Computed values

r2SCAN meta-GGA run on 4H-silicon carbide (P63mc, hexagonal), complex formed by a silicon vacancy defect and titanium substituting for silicon (Vac_Si–Ti_Si), Si h site and Si k site, spin polarization 2 μB at q=0, 3 μB at q=-1, metastable atomic arrangement at q=0 (remark: the same atoms are lower as another defect; may be a broken-symmetry spin state; the spin is unsure; the pair isn't bound at some charges; such values missed their lab check) finished: emission FWHM at 0 K for electron capture in charge state 0 = 0.32 eV, luminescence band width at 0 K for capture of a hole by the defect with charge -1 = 0.32 eV
DFT (PBEsol) run on palladium diffusion along the CSL heterointerface of Rh(111) and O-terminated low-quartz SiO2(0001), 13:4 coincidence cell, rotation angle 13.9°, SiO2 strained by -1.5% and -1.5% (remark: the same calculation in r2SCAN missed its lab check; an idealized interface) finished: relative stability of substitutional Pd (energy above the lowest-energy Pd state there) = 0.00 eV, energy of substitutional Pd paired with an Rh-site vacancy, relative to the lowest-energy Pd state there = 0.37 eV, ΔE of the Pd interstitial or interstitialcy vs. the most stable Pd configuration there = 1.11 eV
HSE06 hybrid DFT run on HZO (HfZrO4) (Pc, monoclinic), complex formed by tungsten substituting for hafnium and aluminum substituting for hafnium (W_Hf–Al_Hf), polar orthorhombic phase, Hf and Zr in alternate (001) planes, charge -2, spin 3/2, about C1 symmetry, nucleus: O with 2 Zr at 2.01 to 2.14 Å and 1 W at 2.07 Å, 2.07 Å from the atom with the most spin finished: ¹⁷O principal hyperfine coupling constant (smallest in magnitude) = 1.23 MHz, ¹⁷O HFC principal value A_ii (second largest in magnitude) = -4.24 MHz, ¹⁷O HFC principal value A_ii (greatest in magnitude) = -4.97 MHz, core correction A_1c to the ¹⁷O Fermi-contact hyperfine coupling = 1.26 MHz
r2SCAN on r2SCAN+rVV10 geometries run on Si0.5Ge0.5(100)-(2×1) slab whose dimer atoms each carry one H, Si atom (in Cl5Si2; bonded to 2 Cl and Si, and to Si of the surface) of the adsorbed product of the step Si-H* + Si2Cl6 → Si-Si(SiCl3)Cl2* + HCl (SiCl3 = trichlorosilyl), adsorbed at a surface density of 0.82 × 10¹⁴ per cm² (remark: one random arrangement of the alloy; the product may have lower forms) finished: Si Bader charge (ground state) = 1.34 e, Bader charge of Si with the core hole (hole charge included) = 0.33 e, number of electrons gained by the adsorbate on core-hole formation from Bader analysis, which overestimates the charge transfer = 0.59
LC-ωPBE-D3(BJ)/SMD//B3LYP-D4 run on Si–N bond-breaking reaction of Si(NH2)3-N(SiH3)2 (a cluster representing silicon nitride) with HF and H3PO4 in water, 3 extra explicit H2O, [preassociated etchant] = 1 M, associative mechanism (remark: this method missed its lab check) finished: Gibbs energy of the eighth transition state relative to the separated reactants (Si-F forms, 25 °C) = -53.1 kJ/mol, Gibbs energy of the eighth intermediate relative to the separated reactants (adduct, 25 °C) = -142.0 kJ/mol, Gibbs energy of the ninth transition state relative to the separated reactants (H transfer, 25 °C) = -91.8 kJ/mol, Gibbs energy of the ninth intermediate relative to the separated reactants (adduct, 25 °C) = -95.3 kJ/mol, Gibbs energy of the tenth transition state relative to the separated reactants (Si-N breaks, 25 °C) = -71.7 kJ/mol
r2SCAN meta-GGA run on vanadium disilicide (VSi2) (P6222, hexagonal), (0001) face, structure type C40, slab: 19.0 Å, surface cell: 1×1, relaxed, layer spacing at cleavage plane: 2.11 Å, termination: V + Si on each face, site: Si, depth below topmost atom: 2.15 Å (remark: r2SCAN probably overstates the clean faces' magnetism) finished: outward relaxation relative to the bulk-terminated position = 0.01 Å, magnitude of the lateral shift from the unrelaxed bulk position = 0.01 Å, Bader charge = -0.42 e, minimum Si-V distance = 2.457 Å, magnetic moment on the atom = 0.02 μ_B
HSE06 on r2SCAN geometries run on Ga-Zn-O in the amorphous phase (Ga:Zn at. ratio 5:1), O atom (bonded to 3 Ga; 3.89 Å from the defect) at an O vacancy with one H 2.4 Å away (charge -1; as H on metal; the missing O was bonded to 2 Ga and 1 Zn; the metals nearest to the vacant site are Ga at 1.5 Å, Zn at 1.7 Å, Ga at 2.1 Å, Ga at 2.6 Å and Ga at 2.9 Å) (remark: such values missed their lab check; a learned potential made the glass; metals trap two of the electrons) finished: NQCC C_Q for ¹⁷O = 5.75 MHz
r2SCAN meta-GGA run on divanadium nitride (V2N) (P-31m, trigonal), calcium diffusing by the vacancy mechanism, substitutional on the V site, paired with a V vacancy, chemical potentials limited by the elemental phases or spontaneous vacancy formation, competing compounds neglected (remark: this method missed its lab check; diffusion in real samples may be far faster) finished: V-rich activation energy for diffusion via equilibrium vacancies = 4.87 eV, N-rich activation energy for diffusion via equilibrium vacancies = 3.22 eV